Calculated properties

Calculations on F trapped at a vacancy of Ta in TaC (Fm-3m) (F next to 5 Ta and 7 C, host C displaced off the lattice sites, including the vacancy's formation, F taken from HF with release of H2, removed Ta referred to the pure element) with r2SCAN (remark: not checked against measurements) yield a solution energy E_sol excluding zero-point energy of 5.92 eV and a ZPE-corrected solution energy of 5.84 eV.
With r²SCAN ΔSCF, we obtain for the (Na_i + S_O) complex in alpha-quartz silica (P3_221) (charge -1, atom: Si with 3 O at 1.63 to 1.69 Å and 1 Si at 2.44 Å, part of the defect) (remark: such values missed their lab check; the frozen core may make Si's shifts 10 to 20% too large) a Si 2p core-level shift (CLS) referenced to the ideal bulk crystal of -2.32 eV, an initial-state Si 2p binding-energy shift with respect to the pristine crystal of -1.74 eV and a screening contribution to the Si 2p binding-energy shift with respect to the pristine crystal of -0.58 eV.
Calculations on the Al_Mo-N_i pair in Mo (molybdenum) (Im-3m) (supercell of 108 sites, pair distance 3.53 Å, 2 shared host neighbours, N with 6 neighbouring Mo) with r2SCAN yield a relaxation volume difference ΔΩ_rel (pair minus sum of isolated defects) of -0.1 Å³, a max. displacement of a matrix atom of 0.37 Å, an Al Bader charge of 1.05 e, a minimum Al-Mo distance of 2.74 Å, a displacement of Al from the ideal lattice site of 0.02 Å and a N Bader charge of -1.51 e.
With PBEsol at r²SCAN's lattice, we obtain for the (Si_Ga + Si_Ga) complex in InGaZnO4 (IGZO) (P2/m) (Ga and Zn ordered in rows, charge +2, Ci but nearly C2h symmetry, local vibrational mode: the 2nd highest of 8) (remark: its lab check passed, but had no case like this) a mode frequency (harmonic) of 890 cm⁻¹.
Calculations on interstitial hydrogen near the interface between Si3N4 and Si(001) (depth 7.2 Å in Si (interface 1), bonded to 2 Si in charge state +1 and to 1 Si in charge state -1) with HSE06 (remark: one site in one model; shallow levels aren't counted) yield an equilibrium charge state at EF = E_VBM of Si of 1 e and a most stable charge state for a Fermi level at the Si conduction-band edge of -1 e.
Calculations on an O atom (neighbours In at 2.06 Å (which has 4 O), In at 2.21 Å (4 O), In at 2.24 Å (5 O); 2.84 Å from the defect) at an O vacancy (charge 0; the missing O was bonded to 3 In; nearest metals In at 1.7 Å, In at 2.0 Å, In at 2.6 Å, In at 3.8 Å and In at 3.8 Å) in amorphous In2O3 (1 eV broadening, energy scale calibrated to ZnO's measured peak) with LAK with a full core hole on r²SCAN geometries (remark: such values missed their lab check; a learned potential made the glass; it may ionize in a larger cell) yield a leading-edge position of the O K-edge XAS at σ_abs = 0.25 Mb of 530.27 eV, a spectral centroid Ec of the oxygen K-edge absorption in the range 528 to 548 eV of 538.08 eV, an O K-edge XANES peak energy (peak 1 of 6) of 531.6 eV, an energy of the 2nd of 6 maxima in the oxygen K-edge X-ray absorption spectrum of 535.3 eV, an O K-edge XAS peak energy E_peak (3rd of 6) of 536.9 eV and a X-ray absorption peak energy Ep (O K edge, 4th of 6 peaks) of 539.7 eV.
Calculations on the reaction Ta(HCl)(NH2)Cl2* → Ta(NH2)Cl2* + HCl* on N-terminated ε-TaN(10-11) with harmonic transition-state theory on RPBE//rev-vdW-DF2 (remark: a reactant or product has no intact minimum) yield a log10 of the forward rate coefficient in s⁻¹ at 200 °C of 12.1, a log10 of the forward rate coefficient in s⁻¹ at 300 °C of 12.3 and a log10 of the forward rate coefficient in s⁻¹ at 400 °C of 12.4.
With rev-vdW-DF2 on r²SCAN+rVV10 geometries, we obtain for lone palladium atom on a free-standing one-layer 1H-MoSe2 membrane with a small pore of two neighbouring missing Se columns (remark: the same calculation in r2SCAN+rVV10 missed its lab check) an adsorption energy at the most stable site, relative to the isolated atom (positive = bound) of 3.77 eV, an ETS − E_free atom for penetration through the sheet of -3.57 eV, an energy of the lowest-energy site referenced to the adatom on the pristine sheet of -1.60 eV and an energy change from an adatom on the pristine sheet to the transition state for crossing the sheet of -1.39 eV.
Calculations on hydrogen trapped by the aluminum vacancy in Al1 Os1 (Pm-3m) with r2SCAN (remark: not checked against measurements; the lone vacancy reconstructs, with one Os atom moved from its own site to a site of Al) yield a log₁₀(N_vac/N_host) for a trapped H fraction of 0.5 at T = 100 °C of -12.2, a log₁₀(N_vac/N_host) for a trapped H fraction of 0.5 at T = 400 °C of -6.7 and a log₁₀(N_vac/N_host) for a trapped H fraction of 0.5 at T = 800 °C of -4.2.
With ωB97M-V/SMD//B3LYP-D4, we obtain for the aqueous process that converts H2O2 + In(OH)2(OInF(OH)(H2O))(H2O) to InF(OH)(OOH)(H2O) + In(OH)3(H2O) (solutes in molecular (undissociated) form, 1 M in pure water, implicit solvation only) (remark: checked against only a few measurements) a Gibbs free energy of reaction at 25 °C of 49.5 kJ mol⁻¹ and a reaction electronic energy of 69.5 kJ mol⁻¹.
With rev-vdW-DF2, we obtain for WI2 (tungsten diiodide) (Cmce) (remark: not checked against measurements) a ΔGf(200 °C) from W(s) and I2(g, 1 bar), harmonic approximation of -0.151 eV atom⁻¹, a ΔGf(300 °C) from W(s) and I2(g, 1 bar), harmonic approximation of -0.098 eV atom⁻¹ and a ΔGf(400 °C) from W(s) and I2(g, 1 bar), harmonic approximation of -0.044 eV atom⁻¹.
Calculations on Ti adsorbed on free-standing monolayer 1T-PtS2 with r²SCAN+rVV10 (remark: the same atoms are lower as another defect; not checked against measurements) yield a binding energy of the free neutral atom to the sheet (positive if bound) of 4.99 eV.
Calculations on the reaction C3H9OSi* + H* → C3H10OSi at a full inhibitor layer of (dimethylamino)trimethylsilane (bound by SiMe3(NMe2) + H* → SiC3H9* + C2H7N; 2.8 per nm²) on Cu2O(100) with bridging OH at an areal density of 5.6/nm², standing in for copper's native oxide (in-plane cell area 1.43 nm²) with optB88-vdW//r²SCAN+rVV10 (remark: r2SCAN+rVV10 missed its lab check on layers' densities and losses; a lower path may exist; an unconfirmed saddle) yield an activation energy barrier of 1.92 eV.
With r²SCAN+rVV10, we obtain for wurtzite Al0.67Sc0.33N containing 16.7 at.% yttrium relative to total cations ((0001) epitaxial film, -3% biaxial strain, alloy modeled by one Al24Sc16Y8N48 SQS) (remark: not checked against measurements) a vL along c at constant D of 8.07 km/s.
With CCSD(T)//ωB97X-D3(BJ), we obtain for the gas-phase dissociative ionization e⁻ + TeH(OEt) → TeH + OEt⁺ (rearranged) + 2 e⁻ (remark: not checked against measurements) a thermochemical threshold at 0 K of 8.41 eV.
With ωB97M-V/SMD//B3LYP-D4, we obtain for the combined attack of HF(aq) and H3O⁺(aq) that cleaves the Si–N bond in silicon nitride modeled as the cluster Si(NHSiH3)3-NH2 (3 additional explicit water molecules, 1 M preassociated etchant, associative pathway) (remark: this method missed its lab check; the change with temperature is unreliable; ωB97M-V's Si-N barriers are far below those from measured etch rates) an activation free energy at 80 °C (largest rise from the reactants or any earlier minimum) of 39.3 kJ mol⁻¹ and a log10 of the per-bond transition state theory rate in s⁻¹ at 80 °C with 1 M preformed etchant complex of 7.0.
With r²SCAN + one-dimensional multiphonon theory with HSE06 coupling, we obtain for Te on O's site in monoclinic ZrO2 (P21/c) (on the O site with 4 Zr neighbours at a mean 2.21 Å, net spin 0 μB at charge +4 and 1 μB at charge +3) (remark: it has rearranged away from the named sites; one charge is never the lowest (negative U); the host also self-traps holes; the repulsion is overstated; such values missed their lab check badly, and real capture can be far faster) a hole capture cross section by direct multiphonon emission at 300 K for the defect in charge state +3 of 1.2e-23 cm².
Calculations on N on As's site in free-standing monolayer arsenene (buckled honeycomb) with rev-vdW-DF2 (remark: not checked against measurements) yield a neutral defect formation energy referenced to N2 gas and solid As of 1.58 eV and a formation energy when neutral (with As from the monolayer itself and the rest from the elements) of 1.71 eV.
Calculations on an F atom (in C4F5; bonded to C; F-C 1.37 Å; one of 4 alike) of reacted hexafluorobutadiene (split into F (on Ir) and C4F5 (on Ir and O)) on (2×2)-O_fcc/Ir(111) at θ_O = 0.25 (θ = 0.98 nm⁻²) with r²SCAN ΔSCF on r²SCAN+rVV10 geometries (remark: not checked against measurements; other products may be lower) yield a ΔEB(F 1s) vs. C4F6(g) (F bound to C, 1.35 Å from its heavy neighbor) after adding the work function Φ of the adsorbate-free surface of -2.86 eV, an initial-state part of the F 1s shift (relative to F bonded to C in gaseous C4F6, 1.35 Å from its heavy neighbour, after adding the adsorbate-free surface's work function) of -0.25 eV and a final-state (screening) part of the F 1s shift (relative to F bonded to C in gaseous C4F6, 1.35 Å from its heavy neighbour, after adding the adsorbate-free surface's work function) of -2.61 eV.
Calculations on gaseous IrCp(NCMe) (name: (acetonitrile)(cyclopentadienyl)iridium) with PBE0-D3(BJ)//ωB97X-D3(BJ) (remark: not checked against measurements) yield a VIE of 5.77 eV, an adiabatic ionization energy of 5.64 eV, an adiabatic electron affinity Eea of 0.87 eV and a VDE of the anion of 1.46 eV.
With HSE06, we obtain for the point defect Cr_i in zinc-blende SiGe (ordered phase of the alloy, lowest-energy point on the hopping path) (remark: a rival form or path lies close; not checked against measurements) a V_rel (q = +1, EF = VBM) of 11.5 Å³ and a relaxation volume for q = +1, EF at the CBM of 8.6 Å³.
Calculations on cyclo[C(CH3)(SiCl)CHCHCHCH]* → MeCp* + SiCl* on Si-terminated PtSi(011) (b < a < c) with r²SCAN+rVV10//rev-vdW-DF2 (remark: not checked against measurements; the surface itself rearranges) yield a reaction energy with each species adsorbed separately of 0.06 eV.
Calculations on the aqueous cleavage of the Si-O bond of Si(OH)2-O in the ring Si(OH)2O(SiH2O)4 (a cluster model of SiO2) by HF with H3O⁺ (3 additional explicit water molecules, 1 M preassociated etchant, associative pathway) with PBE0-D3(BJ)/SMD//B3LYP-D4 (remark: this method missed its lab check) yield a relative Gibbs energy of intermediate 3 (adduct, 25 °C, separated reactants = 0) of 41.4 kJ mol⁻¹, a Gibbs free energy of the fourth transition state (Si-O bond cleavage) relative to the separated reactants at 25 °C of 52.6 kJ mol⁻¹ and a ΔGPC relative to isolated reactants (T = 25 °C) of 7.5 kJ mol⁻¹.
With PBEsol, we obtain for Pt on Ni's site in MnP-type NiSi (Pnma) (remark: not checked against measurements) a ΔEf at a hydrostatic volume change ΔV/V0 = -1.5% of 123 meV, a ΔEf at a hydrostatic volume change ΔV/V0 = +1.5% of -115 meV, an E_f(ε) − E_f(0) for biaxial strain ε = -2% in the (001) plane of 172 meV, an E_f(ε) − E_f(0) for biaxial strain ε = +2% in the (001) plane of -140 meV, a formation energy relative to the unstrained crystal at -1% strain under [100] uniaxial stress of 31 meV and a formation energy relative to the unstrained crystal at +1% strain under [100] uniaxial stress of -28 meV.